DFT results

cubic ordered In0.25Al0.75P (space group No. 215), Ta substituting for Al (TaAl), an ordered alloy, with the pure elements as reservoirs by r2SCAN with HSE06 band edges (remark: not checked against measurements) → E_form (EF at midgap) 2.29 eV, thermodynamically stable charge state at EF = E_VBM + Eg/2 1 e
cubic ordered Mg0.125Zn0.875Se (space group No. 216), interstitial W atom (W_i), an ordered alloy, with the pure elements as reservoirs by rev-vdW-DF2 with HSE06 band edges (remark: a lower state may be missing; not checked against measurements) → E_form (EF at midgap) 5.20 eV, thermodynamically stable charge state at EF = E_VBM + Eg/2 2 e
α-TeO2 (space group P41212), interstitial Au, with the pure elements as reservoirs by rev-vdW-DF2 with HSE06 band edges (remark: a lower state may be missing; not checked against measurements) → E_form (EF at midgap) 2.84 eV, thermodynamically stable charge state at EF = E_VBM + Eg/2 1 e
Al2SbAs (space group P-4m2), Te on Sb's site, an ordered alloy, with the pure elements as reservoirs by rev-vdW-DF2 with HSE06 band edges (remark: not checked against measurements) → E_form (EF at midgap) -0.40 eV, thermodynamically stable charge state at EF = E_VBM + Eg/2 1 e
tetragonal ordered In0.5Al0.5P (space group No. 115), Zn substituting for Al (ZnAl), with the pure elements as reservoirs by rev-vdW-DF2 with HSE06 band edges (remark: not checked against measurements) → E_form (EF at midgap) 0.82 eV, thermodynamically stable charge state at EF = E_VBM + Eg/2 -1 e
Ga3AlP4 (space group P-43m), Ni on Ga's site, an ordered alloy, with the pure elements as reservoirs by rev-vdW-DF2 with HSE06 band edges (remark: not checked against measurements) → E_form (EF at midgap) 1.59 eV, thermodynamically stable charge state at EF = E_VBM + Eg/2 -1 e
rock-salt PbSe (space group No. 225), K substituting for Pb (KPb), with the pure elements as reservoirs by rev-vdW-DF2 with HSE06 band edges (remark: not checked against measurements) → E_form (EF at midgap) -1.21 eV, thermodynamically stable charge state at EF = E_VBM + Eg/2 -1 e
ordered inverse spinel Zn2SnO4 (space group No. 91), Na substituting for Sn (NaSn), with the pure elements as reservoirs by rev-vdW-DF2 with HSE06 band edges (remark: not checked against measurements) → E_form (EF at midgap) 5.59 eV, thermodynamically stable charge state at EF = E_VBM + Eg/2 -1 e